Computed values

When orthorhombic Ga1 Hf3 In2 (Pbcm) is calculated with DFT (r2SCAN), the volumetric mass density is 11.23 g cm⁻³, the signed distance to the hull of all other phases (positive above) is 44 meV atom⁻¹ and the atomisation energy per atom is 4.78 eV per atom. We ran DFT (r2SCAN) on Mn4AlSnGe (C2/m) and found that its volumetric mass density is 6.44 g cm⁻³, its signed distance to the hull of all other phases (positive above) is 42 meV atom⁻¹, its atomisation energy per atom is 3.52 eV per atom and its electronic density of states at the Fermi level N(EF) is 0.42 per eV per atom. When monoclinic Nb3 P4 (C2) is calculated with r²SCAN+rVV10, the volumetric mass density is 5.33 g cm⁻³, the signed distance to the hull of all other phases (positive above) is 366 meV atom⁻¹, the atomisation energy per atom is 5.55 eV per atom and the electronic density of states at the Fermi level N(EF) is 0.67 per eV per atom. When monoclinic Co2 Ge5 Mn3 (C2) is calculated with DFT (r2SCAN), the volumetric mass density is 7.52 g cm⁻³, the signed distance to the hull of all other phases (positive above) is 154 meV atom⁻¹, the atomisation energy per atom is 3.88 eV per atom and the electronic density of states at the Fermi level N(EF) is 0.39 per eV per atom. We ran DFT (r2SCAN) on V12O29 (P1) and found that its volumetric mass density is 3.74 g cm⁻³ and its atomisation energy per atom is 5.86 eV per atom. We ran r²SCAN+rVV10 on cubic Se2 Ti1 (Fd3̄m) and found that its volumetric mass density is 5.16 g cm⁻³, its signed distance to the hull of all other phases (positive above) is 20 meV atom⁻¹, its atomisation energy per atom is 4.72 eV per atom and its electronic density of states at the Fermi level N(EF) is 0.05 per eV per atom. In the lab, Se2 Ti1 (P-3m1) shows a cohesive energy of 4.49 eV per atom (heats of formation). In the lab, Se2 Ti1 (hexagonal, P-3m1) shows a density of 5.26 g/cm³. We ran DFT (r2SCAN) on CrHf3N5 (Cm) and found that its volumetric mass density is 10.57 g cm⁻³, its signed distance to the hull of all other phases (positive above) is 31 meV atom⁻¹ and its atomisation energy per atom is 6.79 eV per atom. When orthorhombic Bi2 Hf2 Si3 (Pmm2) is calculated with r²SCAN+rVV10, the volumetric mass density is 9.85 g cm⁻³, the signed distance to the hull of all other phases (positive above) is 189 meV atom⁻¹, the atomisation energy per atom is 5.02 eV per atom and the electronic density of states at the Fermi level N(EF) is 0.51 per eV per atom. When trigonal B20 Ga3 Ti13 (P3̄m1) is calculated with DFT (r2SCAN), the volumetric mass density is 4.88 g cm⁻³, the signed distance to the hull of all other phases (positive above) is 21 meV atom⁻¹, the atomisation energy per atom is 6.36 eV per atom and the electronic density of states at the Fermi level N(EF) is 0.18 per eV per atom. We ran r²SCAN+rVV10 on monoclinic Cu2 Ge1 Ni1 P4 (P2₁) and found that its volumetric mass density is 5.09 g cm⁻³, its signed distance to the hull of all other phases (positive above) is 65 meV atom⁻¹, its atomisation energy per atom is 4.11 eV per atom and its electronic density of states at the Fermi level N(EF) is 0.30 per eV per atom. When monoclinic Ca1 S4 Y2 (P2/m) is calculated with r²SCAN+rVV10, the volumetric mass density is 3.28 g cm⁻³, the signed distance to the hull of all other phases (positive above) is 38 meV atom⁻¹ and the atomisation energy per atom is 5.72 eV per atom. Experimentally, Ca1 S4 Y2 (Yb3S4 type, Pnma) has a density of 3.48 g/cm³ (low-temperature modification, X-ray). When triclinic Mn1 Se3 Zr1 (P1̄) is calculated with r²SCAN+rVV10, the volumetric mass density is 5.36 g cm⁻³, the signed distance to the hull of all other phases (positive above) is 61 meV atom⁻¹ and the atomisation energy per atom is 4.76 eV per atom.